Calculated properties

r2SCAN+rVV10 gives monoclinic Rh48CsTe8 [P2/m] a computed band-gap energy of 0.00 eV.